Q: What does r2SCAN-D4//ωB97X-D3(BJ) give for dissociative electron capture by gaseous PtCl2(CO) to give PtCl(CO)⁻ and atomic chlorine (remark: not checked against measurements)?
A: The thermochemical threshold energy at 0 K is -0.88 eV.

Task: estimate the B2GP-PLYP-D3(BJ)//ωB97X-D3(BJ) result for the gas-phase dissociative electron attachment e⁻ + Ru(CO)3(PMe3) → Ru(CO)2(PMe3)⁻ + CO (remark: not checked against measurements).
Answer: thermochemical threshold energy at 0 K 0.79 eV

Task: estimate the r2SCAN-D4//ωB97X-D3(BJ) result for the gas-phase dissociative ionization e⁻ + InMe3(PH3) → InMe3⁺ + PH3 + 2 e⁻ (remark: not checked against measurements).
Answer: thermochemical threshold energy at 0 K 8.10 eV

Task: estimate the B2GP-PLYP-D3(BJ)//ωB97X-D3(BJ) result for the gas-phase ion-pair formation e⁻ + Rh(Me-amd)(CO) → Rh(CO)⁺ + Me-amd⁻ + e⁻ (Me-amd: N,N'-dimethylacetamidinato) (remark: not checked against measurements).
Answer: thermochemical threshold energy at 0 K 9.57 eV

Task: estimate the CCSD(T)//ωB97X-D3(BJ) result for the gas-phase dissociative electron attachment e⁻ + Pd(OH)2 → Pd(OH)⁻ + OH (remark: not checked against measurements).
Answer: thermochemical threshold energy at 0 K 1.00 eV

Q: What does PBE0-D3(BJ)//ωB97X-D3(BJ) give for the electron-induced dipolar dissociation of gaseous Al(O2CH)2 into Al(O2CH)⁺ and O2CH⁻ (remark: not checked against measurements)?
A: The thermochemical threshold energy at 0 K is 8.68 eV.

Q: What does ωB97M-V//ωB97X-D3(BJ) give for the gas-phase ion-pair formation e⁻ + PMe2(SMe) → PMe(SMe)⁺ + CH3⁻ + e⁻ (remark: not checked against measurements)?
A: The thermochemical threshold energy at 0 K is 9.89 eV.

Task: estimate the B2GP-PLYP-D3(BJ)//ωB97X-D3(BJ) result for dissociative electron attachment to gas-phase SiF2(OSiH3) producing SiF2⁻ and SiH3O (remark: not checked against measurements).
Answer: thermochemical threshold energy at 0 K 3.48 eV

Task: estimate the B2GP-PLYP-D3(BJ)//ωB97X-D3(BJ) result for the gas-phase ion-pair formation e⁻ + ZnCl(OH) → Zn(OH)⁺ + Cl⁻ + e⁻ (remark: not checked against measurements).
Answer: thermochemical threshold energy at 0 K 9.55 eV

Q: What does r2SCAN-D4//ωB97X-D3(BJ) give for the gas-phase dissociative electron attachment e⁻ + GeH3Me → GeH2Me⁻ + H (remark: not checked against measurements)?
A: The thermochemical threshold energy at 0 K is 2.14 eV.

Task: estimate the PBE0-D3(BJ)//ωB97X-D3(BJ) result for the gas-phase dissociative ionization e⁻ + ZnMe(hmds) → ZnMe⁺ + hmds + 2 e⁻ (hmds: bis(trimethylsilyl)amido) (remark: not checked against measurements).
Answer: thermochemical threshold energy at 0 K 11.22 eV

Task: estimate the B2GP-PLYP-D3(BJ)//ωB97X-D3(BJ) result for the gas-phase dissociative ionization e⁻ + GaMe2(GeH3) → GaMe2⁺ + GeH3 + 2 e⁻ (remark: not checked against measurements).
Answer: thermochemical threshold energy at 0 K 8.81 eV

Q: What does PBE0-D3(BJ)//ωB97X-D3(BJ) give for dissociative electron capture by gaseous BBr2I to give BBr2⁻ and atomic iodine (remark: not checked against measurements)?
A: The thermochemical threshold energy at 0 K is 1.93 eV.

Q: What does r2SCAN-D4//ωB97X-D3(BJ) give for the gas-phase dissociative electron attachment e⁻ + Si(OMe)3(OEt) → Si(OMe)3 + OEt⁻ (remark: not checked against measurements)?
A: The thermochemical threshold energy at 0 K is 3.44 eV.

Q: What does r2SCAN-D4//ωB97X-D3(BJ) give for the gas-phase dissociative electron attachment e⁻ + Al(OH) → Al + OH⁻ (remark: not checked against measurements)?
A: The thermochemical threshold energy at 0 K is 3.84 eV.

Task: estimate the r2SCAN-D4//ωB97X-D3(BJ) result for the gas-phase dissociative electron attachment e⁻ + TiHF2 → TiF2 + H⁻ (remark: not checked against measurements).
Answer: thermochemical threshold energy at 0 K 2.08 eV

Task: estimate the r2SCAN-D4//ωB97X-D3(BJ) result for the gas-phase dissociative ionization e⁻ + BH3(NHMe2) → BH3 + HNMe2⁺ + 2 e⁻ (remark: not checked against measurements).
Answer: thermochemical threshold energy at 0 K 9.51 eV

Task: estimate the r2SCAN-D4//ωB97X-D3(BJ) result for electron-attachment-induced dissociation of gaseous RuS into Ru⁻ and a neutral sulfur atom (remark: not checked against measurements; an atom's spin-orbit lowering may be too small).
Answer: thermochemical threshold energy at 0 K 3.53 eV

Q: What does PBE0-D3(BJ)//ωB97X-D3(BJ) give for SiOCl⁺ formation from gas-phase SiOCl2 (e⁻ + SiOCl2 → SiOCl⁺ + Cl + 2e⁻) (remark: not checked against measurements)?
A: The thermochemical threshold energy at 0 K is 13.68 eV.

Q: What does B2GP-PLYP-D3(BJ)//ωB97X-D3(BJ) give for the gas-phase ion-pair formation e⁻ + RhCp(CO)(py) → RhCp(py)⁻ (rearranged) + CO⁺ + e⁻ (py: pyridine) (remark: not checked against measurements)?
A: The thermochemical threshold energy at 0 K is 15.11 eV.

Task: estimate the CCSD(T)//ωB97X-D3(BJ) result for the gas-phase dissociative ionization e⁻ + SnMe(vinyl) → SnMe + C2H3⁺ + 2 e⁻ (remark: not checked against measurements).
Answer: thermochemical threshold energy at 0 K 11.42 eV

Q: What does CCSD(T)//ωB97X-D3(BJ) give for the gas-phase ion-pair formation e⁻ + Pt(OH) → Pt⁺ + OH⁻ + e⁻ (remark: not checked against measurements)?
A: The thermochemical threshold energy at 0 K is 10.15 eV.

Task: estimate the CCSD(T)//ωB97X-D3(BJ) result for the gas-phase dissociative electron attachment e⁻ + Te(iPr)F → Te(iPr)⁻ + F (remark: not checked against measurements).
Answer: thermochemical threshold energy at 0 K 1.83 eV

Q: What does B2GP-PLYP-D3(BJ)//ωB97X-D3(BJ) give for the gas-phase dissociative electron attachment e⁻ + CF3COMe → CF3 + CH3CO⁻ (parent molecule: 1,1,1-trifluoroacetone) (remark: not checked against measurements)?
A: The thermochemical threshold energy at 0 K is 3.18 eV.

Q: What does CCSD(T)//ωB97X-D3(BJ) give for the gas-phase dissociative electron attachment e⁻ + ZnH(iPr) → ZnH⁻ + iPr (remark: not checked against measurements)?
A: The thermochemical threshold energy at 0 K is 2.00 eV.

Q: What does r2SCAN-D4//ωB97X-D3(BJ) give for the gas-phase ion-pair formation e⁻ + InF3(OMe2) → InF3⁻ + Me2O⁺ + e⁻ (remark: not checked against measurements)?
A: The thermochemical threshold energy at 0 K is 8.09 eV.

Task: estimate the PBE0-D3(BJ)//ωB97X-D3(BJ) result for the gas-phase dissociative ionization e⁻ + ZrCpCl → ZrCl + Cp⁺ + 2 e⁻ (remark: not checked against measurements; a ground state's spin is unsure).
Answer: thermochemical threshold energy at 0 K 13.15 eV

Task: estimate the CCSD(T)//ωB97X-D3(BJ) result for the Br⁻ + TeBr3⁺ ion-pair channel of gas-phase TeBr4 under electron impact (remark: not checked against measurements).
Answer: thermochemical threshold energy at 0 K 6.05 eV

Task: estimate the CCSD(T)//ωB97X-D3(BJ) result for the gas-phase dissociative electron attachment e⁻ + CH2=C=CH2 → CH2C≡CH + H⁻ (parent molecule: allene) (remark: not checked against measurements).
Answer: thermochemical threshold energy at 0 K 3.12 eV

Task: estimate the r2SCAN-D4//ωB97X-D3(BJ) result for the gas-phase ion-pair formation e⁻ + IrOCl4 → IrCl4⁺ + O⁻ + e⁻ (remark: not checked against measurements).
Answer: thermochemical threshold energy at 0 K 11.05 eV

Q: What does B2GP-PLYP-D3(BJ)//ωB97X-D3(BJ) give for the gas-phase dissociative electron attachment e⁻ + IrCp(N2) → Ir(N2)⁻ + Cp (remark: not checked against measurements; a ground state's spin is unsure)?
A: The thermochemical threshold energy at 0 K is 2.17 eV.

Task: estimate the ωB97M-V//ωB97X-D3(BJ) result for the gas-phase dissociative ionization e⁻ + Ti(OMe)3 → Ti(OMe)2 + OCH3⁺ (rearranged) + 2 e⁻ (remark: not checked against measurements).
Answer: thermochemical threshold energy at 0 K 11.72 eV